Computed values

crystal	case	theory	remark	mean bond length of Ag [Å]	effective coordination number of Ag	mean bond length of Ta [Å]	effective coordination number of Ta
AgTaO$_3$ (hexagonal, 4H polytype)	stress-free, space group P-62c	r²SCAN+rVV10	not checked against measurements; the 4H hexagonal cell's phonons weren't tested	2.257	3.3	1.988	5.9